Calculated properties

Compound & Symmetry & System & Method & Remark & Result \\
\hline
pristine copper (111) substrate & - & Cl atom (bonded to Mo, and to 2 Cu of the surface) of intact adsorbed MoO2Cl2, coverage 1.14 × 10¹⁴ cm⁻² & r²SCAN+rVV10 & partly dissociated, with a bond stretched by over 18%; at best metastable, as a reacted form is lower & bond length Cl-Mo 2.80 Å; shortest bond length Cl-Cu (to the surface) 2.35 Å; longest bond length Cl-Cu (to the surface) 2.41 Å; height above the adsorbate-free surface's top heavy atom 2.1 Å \\
β-Si$_3$N$_4$ & - & complex formed by an O-on-N substitution and a Ge-on-Si substitution, charge 0, spin 1/2, on the N site with 3 Si at a mean 1.73 Å, about Cs symmetry, nucleus: Si with 4 N at 1.71 to 1.76 Å, 2.78 Å from the atom with the most spin, mean of 2 alike & DD-PBE0 on HSE06 geometries & this charge is never the stable one; the isotropic part lacks core polarization & isotropic ²⁹Si hyperfine coupling a -0.89 MHz; axial ²⁹Si hyperfine coupling b (A∥ = a + 2b) -1.10 MHz \\
gas-phase protolysis Ir(EtCp)(chd) + HCl → Ir(chd)Cl + EtCpH & - & EtCpH: 1-ethylcyclopentadiene, chd: 1,3-cyclohexadiene & ωB97M-V//ωB97X-D3(BJ) & this method missed its lab check on activation energies & activation enthalpy at 298 K (from separated reactants, singlet path) 115.4 kJ/mol \\
monoclinic indium gallium zinc oxide InGaZnO$_4$ & P2/m & Tc-on-Ga substitution, Ga and Zn ordered in rows, charge +2, spin 1, about Cs symmetry, nucleus: In with 6 O at 2.15 to 2.31 Å, 3.67 Å from the atom with the most spin & r²SCAN on HSE06 geometries & - & quadrupole coupling eQVzz/h of ¹¹⁵In 209 MHz; net spin on the atom (in its Voronoi cell) 0.005 electrons \\
bare, unpassivated (-111) surface of the monoclinic polymorph of HfO$_2$ & - & C atom (bonded to 3 H and Ga; C-Ga 1.99 Å) of intact adsorbed GaMe3, coverage 0.76 × 10¹⁴ cm⁻² & r²SCAN ΔSCF on r²SCAN+rVV10 geometries & not checked against measurements & core-level C 1s binding-energy shift (relative to C bonded to 3 H and Ga in gaseous GaMe3) -1.01 eV; initial-state part of the C 1s shift (relative to C bonded to 3 H and Ga in gaseous GaMe3) 0.26 eV; final-state (screening) part of the C 1s shift (relative to C bonded to 3 H and Ga in gaseous GaMe3) -1.27 eV \\
SiO$_2$(101) (α-cristobalite, 4.9 single silanols/nm²) & - & band of the O-H stretch of OH bonded to Si (the higher in wavenumber of 2 such; one mode per cell) at the reacting site after the step O-H* + SiH2I2 → O-SiH2I* + HI, A$_{cell}$ = 1.6 nm² & rev-vdW-DF2 & the product may have lower forms & mean length of the stretching bonds 0.971 Å \\
pristine (0001) facet of Ru & - & ordered monolayer of the phosphonic acid C4H11O3P (R-PO(OH)2 → RPO3H* + ½ H2, R = butyl), molecular coverage 4.54 nm⁻², 2 per periodic cell & rev-vdW-DF2 & not checked against measurements & reaction energy per molecule (from the uncoated surface and the gas, negative if favourable) -2.35 eV; reaction energy per area (from the uncoated surface and the gas, negative if favourable) -10.7 eV/nm²; work function of the uncoated surface 5.34 eV \\
formerly bare TiN(100) after exchanging 1.4 N per nm² for F at 3 F per N & - & removal of one surface atom as NF3(g), A = 0.71 nm² per surface cell & rev-vdW-DF2//r²SCAN+rVV10 & not checked against measurements; an upper bound & removal energy (at the easiest site found, with any ligands taken from the surface) 15.30 eV \\
gas-phase reaction CoCp(CO) + SiH(OSiH3)3 → CoH(Si(OSiH3)3)Cp(CO) & - & second reactant: a molecular model of a hydride; surface modeled: silica & ωB97X-D3(BJ) & - & Hirshfeld charge on the Co in the first reactant 0.15 e; H-Si distance (reacting bond in the second reactant) 1.47 Å; H-Si Mayer bond order (reacting bond in the second reactant) 0.97 \\
gaseous NbCl4I & - & - & PBE0-D3(BJ) & - & shortest Nb-Cl distance (centre to ligand) 2.264 Å; longest Nb-Cl distance (centre to ligand) 2.312 Å; Nb-I distance (centre to ligand) 2.635 Å; intrinsic atomic orbital charge on the central Nb 1.17 e; Bader charge on the central Nb 2.30 e \\
the reaction COH* → OH* + C* on Si/Ti-terminated Ti5Si3(0001) & - & - & harmonic transition-state theory on RPBE//rev-vdW-DF2 & the program warned about an electronic state; its magnetic state may differ from rev-vdW-DF2's & log10 of the forward rate constant in s⁻¹ (200 °C) 8.4; log10 of the forward rate constant in s⁻¹ (300 °C) 9.2; log10 of the forward rate constant in s⁻¹ (400 °C) 9.8; log10 of the backward rate constant in s⁻¹ (300 °C, per site at unit coverages) -8.2 \\
gas-phase reaction SiH3(CH2SiMe3) → SiH3 + CH2SiMe3 & - & - & r²SCAN-D4//PBE0-D3(BJ) & - & bond dissociation enthalpy at 298 K 339.0 kJ/mol \\
a Si dangling bond (backed by three O) near the interface of SiO2 on Si(001) & - & 3.1 Å into the amorphous SiO2 from interface 1, total charge 0, reaction: Si• + H2 → Si-H + H & r²SCAN+rVV10 & one path at one site in one model; an end point may not be fully relaxed; the same calculation in HSE06 missed its lab check & energy of the initial state relative to the neutral dangling bond alone and H2 in the gas -0.12 eV; energy of the transition state relative to the neutral dangling bond alone and H2 in the gas 0.34 eV; reaction energy from separated reactants to separated products 0.36 eV \\
gas-phase dissociative electron attachment e⁻ + MoEtCl3 → MoCl3⁻ + C2H5 & - & - & ωB97M-V//ωB97X-D3(BJ) & not checked against measurements & thermochemical threshold energy at 0 K -0.39 eV \\
wurtzite ZnO & - & Mn-on-Zn substitution, net magnetization 3 μB (q = +2), 4 μB (q = +1) & r²SCAN + one-dimensional multiphonon theory with HSE06 coupling & one charge would lose its carrier to a band; such values missed their lab check badly, and real capture can be far faster & direct multiphonon capture cross-section at 300 K (hole capture at charge +1) 1.3e-22 cm² \\
Ce-substituted Pca2₁ ZrO$_2$, 6.25% of cation sites & - & (001) film, +1% biaxial strain, Zr$_{30}$Ce$_2$O$_{64}$ SQS cell, homogeneous polarization switching with polar and spacer layers interchanged & HSE06 on r²SCAN+rVV10 geometries & not checked against measurements & switching barrier 33.0 meV per formula unit \\
aqueous cleavage of the Si-H bond of SiH(SiH3)2-H (a cluster model of silicon) by HO2⁻ (keeping its O-O bond) & - & associative pathway, 3 additional explicit waters, etchant concentration 1 mol/L & DLPNO-CCSD(T)/CBS//B3LYP-D4 plus ωB97M-V/SMD solvation & this method missed its lab check; the change with temperature is unreliable & log10 of the Eyring rate per bond in s⁻¹ (80 °C, 1 mol/L of etchant) -0.5 \\
pristine p(2×2)-reconstructed Si(100) with buckled dimers & - & surface Si atom (bonded to 3 Si, and to Br of the adsorbate; 0.3 Å below the adsorbate-free surface's top heavy atom) beside reacted SiBr4 (split into Br3Si (on Si) and Br (on Si)), coverage 0.85 × 10¹⁴ cm⁻² & r²SCAN+rVV10 & other products may be lower & shortest bond length Si-Si 2.36 Å; longest bond length Si-Si 2.42 Å; bond length Si-Br (to the adsorbate) 2.24 Å \\
amorphous InGaO_x (In/Ga = 3/1) & - & O atom (neighbours Ga at 1.85 Å (which has 4 O), In at 2.11 Å (6 O), In at 2.20 Å (6 O)), sample 3, generated by quenching, no defect introduced, smeared by 1 eV, energy axis anchored to the peak position measured for ZnO & r²SCAN with half a core hole & such values missed their lab check; a learned potential made the glass & onset of the O K-edge absorption (where the cross-section reaches 0.25 Mb) 531.64 eV; centroid of the O K-edge absorption (over 528 to 548 eV) 538.53 eV; peak energy of the O K-edge absorption (1st of 2 peaks) 533.7 eV; peak energy of the O K-edge absorption (2nd of 2 peaks) 540.5 eV \\
the gas-phase dissociative electron attachment e⁻ + ZrOI2 → ZrOI + I⁻ & - & - & ωB97M-V//ωB97X-D3(BJ) & not checked against measurements & thermochemical threshold energy at 0 K 0.66 eV \\
the gas-phase ligand exchange In(CH3)3 + SiCl4 → In(CH3)2Cl + SiCl3CH3 & - & - & PW6B95-D3(BJ)//ωB97X-D3(BJ) & not checked against measurements & reaction enthalpy at 298 K -95.8 kJ/mol \\
SiH$_3$Cl adsorbed on the bare (111) facet of Ir & - & coverage 0.98 per nm², reacted: split into SiCl (on Ir) and 3 × H (on Ir), 3 Si-H bonds opened & rev-vdW-DF2 & the same calculation in r2SCAN+rVV10 missed its lab check & reactive adsorption energy from the gas (negative if exothermic) -3.26 eV \\
gas-phase dissociative electron attachment e⁻ + MoO2Cl(NEt2) → MoO2Cl + NEt2⁻ & - & - & ωB97M-V//ωB97X-D3(BJ) & not checked against measurements & thermochemical threshold energy at 0 K 2.89 eV \\
asymmetric 35.4° grain boundary (1 -4 1)/(-11 -4 5) (Σ27) in L12 Al3Li & - & - & r²SCAN + Landauer transport & this method missed its lab check on pure metals' clean boundaries; a form of nearly equal energy has another resistance & specific resistance 0.756 fΩ m²; mean electron reflection probability 41.0 %; Landauer conductance per area 0.5422 ×10¹⁵ S/m² \\
TiCl4 adsorbed on bare W(110) & - & coverage 0.88 per nm², intact & r²SCAN+rVV10 & at best metastable, as a reacted form is lower in r2SCAN+rVV10 & shortest bond from adsorbate Ti to surface W 2.70 Å; shortest bond from adsorbate Cl to surface W 2.50 Å; largest change in Ti-Cl bond length on adsorption 0.237 Å \\
H-passivated 4H-SiC(0001) surface with bilayer steps & - & reaction SiH2(g) + H* → SiH3* (insertion in a surface bond) at a surface C atom at a step's edge, lateral cell area of 2.62 nm² & r²SCAN+rVV10 & a structure isn't fully relaxed & zero-point correction to the transition-state energy (relative to the separated reactants) 0.02 eV; zero-point correction to the adsorption energy before reaction 0.05 eV; zero-point correction to the reaction energy (from the separated reactants to the product) 0.12 eV \\
cubic BP & - & Ta-on-B substitution, neutral charge state, spin magnetic moment 2 μ$_B$ & PBEsol (partly with r²SCAN force constants) + T-matrix & not checked against measurements; leaves out scattering by the defect's spin or reorientation; from a small supercell, whose images affect the defect strongly & resonant phonon-scattering frequency 2.3 THz \\
the third transition state in the aqueous cleavage of the Si-O bond of Si(OPO(OH)2)(OSiH3)2-OSiH3 (a cluster model of SiO2) by HF2⁻ & - & 3 further explicit waters, etchant at 1 mol/L, associative path; at this point: Si-O breaks & ωB97M-V/SMD//B3LYP-D4 & - & Si-O Wiberg bond order (bond to the leaving group) 0.22; intrinsic atomic orbital charge on the central Si 1.95 e; intrinsic atomic orbital charge on the leaving O -0.87 e \\
interstitial H atom in the vicinity of the a-Al$_2$O$_3$/a-SiO$_2$ interface & - & depth of 2.5 Å in amorphous Al$_2$O$_3$ from interface 2, 1 O neighbor(s) in charge state +1, 2 Al neighbor(s) in charge state -1 & hybrid DFT (HSE06) & one site in one model; its depth differs with its charge & net spin moment (charge state +1) 0.00 μB; length of the H atom's shortest bond, to O (charge state +1) 0.969 Å; intrinsic atomic orbital (IAO) charge of the H atom (charge state +1) 0.40 e \\
chd adsorbed on Si-terminated TiSi(210) (axes b < c < a) & - & chd: 1,3-cyclohexadiene & detailed balance with unit sticking on rev-vdW-DF2 & this method missed its lab check on binding energies & log10 of the desorption rate constant in s⁻¹ (200 °C) 5.4; log10 of the desorption rate constant in s⁻¹ (300 °C) 7.6; log10 of the desorption rate constant in s⁻¹ (400 °C) 9.1 \\
clean Ge(001)-2x1 with its in-plane lattice constant changed by −1.5% & - & reaction SiH4(g) → SiH3* + H* (dissociative adsorption) at the two atoms of one dimer (bare Ge and bare Ge), lateral cell area of 2.48 nm² & rev-vdW-DF2//r²SCAN+rVV10 & r2SCAN+rVV10 missed its lab check on barriers & activation barrier (from the adsorbed state) 0.72 eV; transition-state energy (relative to the separated reactants) 0.44 eV; reverse barrier 1.54 eV; overall barrier (largest rise from any state to a later one) 0.72 eV \\
Si-Ge bond breaking by OH⁻(aq) in SiGe modeled as a SiHF$_2$-GeH$_3$ cluster & - & associative pathway, 3 additional explicit waters, etchant concentration 1 mol/L & PBE0-D3(BJ)/SMD//B3LYP-D4 & this method missed its lab check; the change with temperature is unreliable; rough, as its top isn't a saddle; ωB97M-V's barriers for Ge and SiGe are far above those from measured etch rates & log10 of the Eyring rate per bond in s⁻¹ (80 °C, 1 mol/L of etchant) 5.1 \\